compound	case	method	remark	theoretical mean position of the Te p gap level above E_VBM [eV]	theoretical lower edge of the Te p gap level relative to the VBM [eV]	theoretical tellurium p gap-level top above the VBM [eV]	electron occupancy of the Te p-derived defect level in the gap [%]	share on Te of the Te p level in the gap [%]
heavily Te-doped diamond (Fd-3m, doping concentration 2.8 × 10²¹ cm⁻³, 1.56% of C lattice sites)	periodic array of neutral dopants, at the undoped r2SCAN lattice, site symmetry 3m, no spin-orbit coupling	TASK on r²SCAN geometries	not checked against measurements; another form is close in energy, and other methods may prefer it	3.59	3.08	3.82	100	35